Calculated properties

DFT-HSE06 predicts that v_{Bi}^{0} in Bi4 Ca2 Sn1 (I4/mmm) (28-atom cell) has an electronic density of states near the Fermi level (within about 0.4 eV) of 0.408 states/eV per atom. DFT-r2SCAN gives Va_{Mn}^{0} in Gd1 Mn3 O12 V4 (Im-3) (40-atom cell) an electronic density of states near the Fermi level (within about 0.4 eV) of 0.290 states/eV per atom, a spin polarization near the Fermi level of 99.65 %, a total spin moment m_s of the cell of 47 μB and a maximum local spin moment of 6.789 μB. DFT-PBEsol predicts that Cu1 Mg3 Y2 (P63/mmc) has an electronic density of states near the Fermi level (within about 0.4 eV) of 1.052 states/eV per atom, a VRH shear modulus G of 19.94 GPa, an aggregate Young's modulus Y (VRH) of 52.93 GPa, a second-order elastic constant C11 of 73.51 GPa, a second-order elastic constant C12 of 38.70 GPa and a second-order elastic constant C13 of 38.85 GPa. mBEEF gives Re_{Co} in Co3 Si1 (P63/mmc) (1 in 18) an electronic density of states near the Fermi level (within about 0.4 eV) of 0.907 states/eV per atom.